## Ge2Te3 (space group P-31m), (10-12) surface
r2SCAN meta-GGA results
surface energy per unit area: 0.13 J m-2